{"formula": "β-Si3N4(0001) with 6.0 NH2 and 6.0 NH per nm²", "case": "band of the Mo-N stretch of NH2 bonded to Mo (one mode per cell) at the reacting site after the step N-MoF5* + NH3 → N-MoF4(NH2)* + HF (earlier: MoF6 binds at N-H and loses F as HF; one surface proton had also moved), 1.5 nm² cell", "xc": "r2SCAN+rVV10", "remark": "not checked against measurements; the product may have lower forms; less sure, as it couples to atoms that were held", "surface-normal component of the infrared intensity per cell [km/mol]": 66}
{"formula": "Si0.5Ge0.5(100)-(2×1) with its dimer atoms each bearing one Cl", "case": "etch step (*Ge)(*GeCl)(*Si)SiCl + HCl(g) → (*Ge)(*GeCl)SiCl2 + *SiH (HCl breaking the Si-Si back bond), 1.22 nm² surface cell", "xc": "HSE06-D3(BJ)//r2SCAN+rVV10", "remark": "r2SCAN+rVV10 missed its lab check on barriers; one random arrangement of the alloy", "reaction barrier with respect to the adsorbed reactant [eV]": 1.71, "TS energy relative to separated reactants [eV]": 1.54, "barrier height for the reverse reaction [eV]": 1.56, "effective barrier, defined as the largest rise from any state to a later state [eV]": 1.71}